Calculated properties

- intermetallic YTaAg₂Cu₈ (R3m, #160), +1% biaxial strain in the (0001) plane: DFT (r2SCAN) near-Fermi-level density of states (DOS, window half-width ≈ 0.4 eV) 0.417 states/eV per atom, energy difference ΔE with respect to the unstrained lattice 2.163 meV/atom, ⟨σ∥⟩ (tension positive) 2.555 GPa
- HfTi2VS8 (Pmmm): DFT (r2SCAN) near-Fermi-level density of states (DOS, window half-width ≈ 0.4 eV) 0.283 states/eV per atom, electron spin polarization in an energy window around EF 68.48 %, max. atomic spin moment ms 1.294 Bohr magnetons
- intermetallic Sr₂Ni₅Cd₅ (P-6m2, #187): AM05 (remark: doubtful) near-Fermi-level density of states (DOS, window half-width ≈ 0.4 eV) 0.745 states/eV per atom
- intermetallic MnFeNi (Cm, #8), +1.5% uniaxial strain along [010], other dimensions held: DFT-PBE near-Fermi-level density of states (DOS, window half-width ≈ 0.4 eV) 1.357 states/eV per atom, max. atomic spin moment ms 2.020 Bohr magnetons, energy difference ΔE with respect to the unstrained lattice 2.653 meV/atom, axial stress under uniaxial loading (tensile positive) 5.038 GPa